Crystal & Symmetry & Method & Remark & Magnetic moment per atom [μB/atom] \\
\hline
Ir₅Pt₆Cu₄ & P3̄m1 & r2SCAN & - & 0.0 \\
PdTi₈Sn₁₅O₄₈ & Cmm2 & HSE06 & - & 0.0 \\
Bi₂RhIrSe₂ & P2₁ & r²SCAN+rVV10 & - & 0.0 \\
Hf₂ZrGeO₈ & I4̄2m & r2SCAN & - & 0.0 \\
Dy2O2I & P-3m1 & r²SCAN+rVV10 & 4f moments left out; the magnetic order is undecided & 0.1 \\
BaB₃P₅ & P4̄2₁m & PBEsol & - & 0.0 \\
Co₄Zn₃Ga₇ & P6₃/mmc & r²SCAN+rVV10 & the magnetic order is undecided & 0.0 \\
NaHoGe2Te4 & Pbam & r²SCAN+rVV10 & 4f moments left out & 0.0 \\
Ag₂HfO₃ & P6₃22 & r2SCAN & - & 0.0 \\
Y₂ScO₃(OH)Se & R3̄m & r²SCAN+rVV10 & - & 0.0 \\
ScMo₂N₃ & R32 & r2SCAN & - & 0.0 \\
Pt10Au3Zn3 & Pmma & r2SCAN & - & 0.0 \\
Ni₇AlP & Pmmm & LDA & - & 0.0 \\
LaNiGa & Pnma & r2SCAN & - & 0.0 \\
half-Heusler HfIrSb & F-43m & r²SCAN+rVV10 & - & 0.0 \\
Ni₄Be₃Si & R3̄m & r2SCAN & - & 0.0 \\
V₃F₁₄ & I4/m & r²SCAN+rVV10 & - & 0.0 \\
LiP₃H₂ & P6₁22 & r2SCAN & - & 0.0 \\
ZrRhSi & Pnma & r2SCAN & - & 0.0 \\
SrCu₆HgIn₆O₁₄ & R3̄ & PBEsol & - & 0.0 \\
CaGe2O5 & Pbca & r2SCAN & - & 0.0 \\
MgSiAs2 & Pna21 & r²SCANh & - & 0.0 \\
Hf2Au4ZnIn & P4/mmm & r2SCAN & - & 0.0 \\
Ti6TaPd9 & P4mm & r2SCAN & - & 0.0 \\
germanium(II) selenide & P6₃mc & r²SCAN+rVV10 & - & 0.0 \\
Nd₇CO₁₀ & P1̄ & r2SCAN & 4f moments left out & 0.0 \\
CeTeBr & Pnma & r²SCAN+rVV10 & the magnetic order is undecided & 0.3 \\
Sr6GeAsN2 & Pmn21 & r2SCAN & the magnetic order is undecided & 0.0 \\
GaS₂ & Pmm2 & optB86b-vdW & - & 0.0 \\
RhNbO₄ & Cmmm & r2SCAN & - & 0.0 \\
Sc₂CuSi & Amm2 & r²SCAN+rVV10 & - & 0.0 \\
kesterite Ag₂CdSnSe₄ & - & r²SCAN+rVV10 & - & 0.0 \\